Formula, Space group, Case, Theory, Remark, Result
amorphous InGaZnO4 (cooled at 270 K/ps), -, "O atom (bonded to 1 In and 2 Zn at 1.89 to 2.07 Å), defect-free, quenched sample 7", LAK on r2SCAN geometries, such values missed their lab check; a learned potential made the glass, quadrupole coupling C_Q of ¹⁷O 3.51 MHz
solid Ga(tBu)3, -, "hypothetical molecular solid isotypic with the aluminum analogue, ordered approximant of a disordered crystal, P21/c, Z(primitive) = 8", PBE0-D4//rev-vdW-DF2, the same calculation in rev-vdW-DF2 missed its lab check on differences between like compounds, static sublimation energy (no vibrations) 75.2 kJ/mol; sublimation enthalpy at 298 K (estimated as the static energy minus 2RT) 70.2 kJ/mol; D4 dispersion part of the static sublimation energy 89.5 kJ/mol
"AsH3 on p(2×1)-O/Mo(110), 0.5 ML O in threefold hollows", -, "adsorbed without dissociation, 0.89/nm²", r2SCAN+rVV10, "at best metastable, as a reacted form is lower in r2SCAN+rVV10", shortest bond from adsorbate As to surface Mo 2.64 Å; largest change in As-H bond length on adsorption -0.014 Å
"thermal ALD of RhAl on Al/Rh-terminated RhAl(110) from Rh(C2H4)2Cp, then AlCl3, then H2", -, "doses: 10 Pa for 2 s then 100 Pa for 10 s then 100 Pa for 10 s, with 5 s purges", a mean-field microkinetic model on rev-vdW-DF2 (worse than guessing on published processes), "this model missed its lab check; the model has no sink for the precursor's carbon, so any that stays limits growth; self-limited growth, off the film's composition", net Al growth per cycle (200 °C) 0.72 atoms/nm²; net Rh growth per cycle (200 °C) 2.2 atoms/nm²
amorphous SiO2 slab terminated with OH at an areal density of 4.1 nm⁻², -, "etch step (*O)3SiF + NH3(g) → (*O)2SiF(NH2) + *OH (NH3 breaking the Si-O back bond), Si center, neighbors before reaction F (1.58 Å), O (1.60 Å), O (1.61 Å) and O (1.63 Å), scission of the 1.61 Å bond, 1.45 nm² cell", transition-state theory on HSE06-D3(BJ)//r2SCAN+rVV10, "r2SCAN+rVV10 missed its lab check on barriers; a higher saddle may lie on the way; one patch of a glass that a learned potential made; one site of one small amorphous model; the reference surface relaxed to a lower form; the surface is metastable, as it has a lower form", "log10 of the rate of crossing the barrier in s⁻¹ (from the gas at 1 Torr, per free site, 25 °C) -6.9; log10 of the rate of crossing the barrier in s⁻¹ (from the gas at 1 Torr, per free site, 250 °C) -3.3; log10 of the rate of crossing the barrier in s⁻¹ (from the gas at 1 Torr, per free site, 600 °C) -1.2; log10 of the rate constant of crossing the barrier in s⁻¹ (from the adsorbed state, 25 °C) -6.5; log10 of the rate constant of crossing the barrier in s⁻¹ (from the adsorbed state, 250 °C) 1.4; log10 of the rate constant of crossing the barrier in s⁻¹ (from the adsorbed state, 600 °C) 5.5"
wurtzite AlN, P63mc, interstitial Ta, HSE06 hybrid DFT, the guest may have taken a host atom's site, "distance from the Ta atom to its nearest neighbour, N (charge +4) 1.95 Å"
pristine W(110) compared with an amorphous Si3N4 surface carrying 4.3 NH2 and 4.3 NH groups per nm², -, "initial uptake of tricarbonyl(cycloheptatriene)molybdenum after the inhibitor acetic acid (100 Pa; a layer with a one-molecule gap in each cell wherever it stays), precursor partial pressure 10 Pa", transition-state theory on optB88-vdW//r2SCAN+rVV10 (no better than guessing on published processes), "r2SCAN+rVV10 missed its lab check on sticking probabilities; first steps on ideal surfaces, not a film's selectivity; one patch of a glass that a learned potential made; the slab has a lower form; this approach missed its lab check on selectivity; uptake on Si3N4 is rough; uptake on W(110) is rough", log10 of the uptake rate on W(110) over that on Si3N4 (150 °C) -10.2; log10 of the uptake rate on W(110) over that on Si3N4 (250 °C) -8.9; log10 of the uptake rate on W(110) over that on Si3N4 (350 °C) -8.0
second transition state in the aqueous cleavage of the Ge-Si bond of Ge(SiH3)(OH)2-SiH3 (a cluster model of SiGe) by HO2⁻ (keeping its O-O bond), -, "3 further explicit waters, etchant at 1 mol/L, associative path; at this point: Ge-Si breaks and H transfer", B3LYP-D4/C-PCM, -, Ge-Si distance (bond to the leaving group) 3.693 Å; magnitude of the imaginary frequency 899 cm-1
ferroelectric LiO3Ta, "R3c, no. 161", Zn at the Li position, DD-RSH-CAM, this method missed its lab check on levels, emission width at 300 K (hole capture at charge 0) 0.66 eV
"B2H6 adsorbed on fluorinated β-Ga2O3(010), with 2.9 terminal F and 8.7 bridging F per nm²", -, "coverage 0.73 per nm², intact", r2SCAN+rVV10, "the surface is metastable, as it has a lower form", shortest bond from adsorbate H to surface Ga 1.88 Å; largest change in B-H bond length on adsorption 0.037 Å
Ti_6 supported on single-layer h-BN, -, "most stable cluster geometry obtained, surface reaction not included", rev-vdW-DF2, the same calculation in r2SCAN+rVV10 missed its lab check, binding energy per atom against isolated adatoms (positive if bound) 2.42 eV; energy to detach one atom as an isolated adatom 3.22 eV; energy per atom relative to the bulk metal 2.03 eV; binding energy per atom against free atoms (positive if bound) 3.35 eV; energy to split into adsorbed clusters of 4 and 2 atoms 3.76 eV; energy to split into adsorbed clusters of 3 and 3 atoms 2.93 eV
monoclinic O2Zr, "P2_1/c, no. 14", "Re at the Zr position, total spin moment of 1 μB in the -4 charge state and 0 μB in the -5 charge state", HSE06 + one-dimensional multiphonon theory, "one charge is never the lowest (negative U); the repulsion is overstated; such values missed their lab check badly, and real capture can be far faster", direct multiphonon capture cross-section at 300 K (electron capture at charge -4) 1.9e-21 cm²; direct multiphonon capture cross-section at 150 K (electron capture at charge -4) 2.4e-23 cm²; direct multiphonon capture cross-section at 450 K (electron capture at charge -4) 1.4e-20 cm²; direct multiphonon capture coefficient at 300 K (electron capture at charge -4) 1.2e-14 cm³/s; activation energy of the capture cross-section near 300 K (electron capture at charge -4) 0.14 eV
tetragonal polymorph of ZrO2 (P42/nmc) with titanium replacing 12.5% of the host cations, -, "zero external stress, random alloy modelled by one Zr28Ti4O64 SQS", r2SCAN+rVV10, -, mean Bader charge of Ti 2.34 e; mean Bader charge of Zr 2.70 e; mean Bader charge of O -1.33 e
Si(001)/Si4O5N2 system, -, "Si dangling bond (backed by three Si, a model of the Pb1 centre) near the interface, 1.0 Å into the Si from interface 2, total charge 0, reaction: Si• + H2 → Si-H + H", LC-ωPBE + transition-state theory with a kT/h prefactor, "one path at one site in one model; the released atom ends up bonded, not free; the same calculation in HSE06 missed its lab check", log10 of the zero-point-corrected forward rate per second (at 125 °C) 0.2; log10 of the zero-point-corrected forward rate per second (at 400 °C) 5.6; log10 of the zero-point-corrected reverse rate per second (at 125 °C) 6.8; log10 of the zero-point-corrected reverse rate per second (at 400 °C) 9.5
bare Ru(0001), -, "ordered monolayer of the thiol C12H26S (R-SH → RS* + ½ H2, R = dodecyl)", rev-vdW-DF2, "not checked against measurements; a small difference, which magnifies errors", "reaction energy per added molecule (on going from 3.97 to 4.54 per nm², negative if favourable) -3.1 eV; reaction energy per added molecule (on going from 4.54 to 5.29 per nm², negative if favourable) -2.7 eV"
bare Cu(111), -, "etch step HBr(g) → Br (on 3 Cu) + H (on 3 Cu) (HBr breaking its H-Br bond), 0.88 nm² cell", r2SCAN+rVV10, not checked against measurements, adsorption energy before reaction (negative if bound) -0.31 eV; reaction energy (from the separated reactants to the product) -1.99 eV